DFT results

| Crystal | Space group | Functional | Remark | ΔE<sub>f</sub> [eV/atom] | lab value |
|---|---|---|---|---|---|
| PbSiP2 | I-42d | LAK | doubtful: it includes the strain energy of another functional's geometry | -0.05 | - |
| Ag<sub>2</sub>BaGa<sub>3</sub> | P6/mmm, No. 191 | optB88-vdW | - | -0.29 | - |
| antimony triselenide | Fdd2, No. 43 | DFT-HSE06 | - | -0.18 | Sb2Se3 (orthorhombic, Pnma): formation enthalpy -127.6 kJ/mol, or -0.2645 eV/atom (298 K) |
| LaSCl | Pnma | DFT (LDA) | doubtful: it includes the strain energy of another functional's geometry | -2.46 | - |
| Ga<sub>3</sub>Pt<sub>2</sub> | P-3m1, No. 164 | DFT-PBEsol | - | -0.61 | - |
| C<sub>4</sub>CuGaP<sub>4</sub> | P-43m, No. 215 | PET-OMAD-S (machine-learned potential) | - | 1.26 | - |
| Ca4HfGe3O12 | P-1 | DFT-PBEsol | - | -2.63 | - |
| HgK<sub>2</sub>Se | Fm-3m, No. 225 | SevenNet-0 (machine-learned potential) | - | -0.76 | - |
| CuHg2GaTeS3 | Cm | DFT-HSE06 | - | -0.42 | - |
| LiSTl | P3m1, No. 156 | PET-OMat-S (machine-learned potential) | - | -0.76 | - |
| MgRuSc<sub>2</sub> | P4/mmm, No. 123 | vdW-DF3-opt2 | - | -0.40 | - |
| NbZn2Al | P4/mmm | DFT-PBEsol | - | -0.30 | - |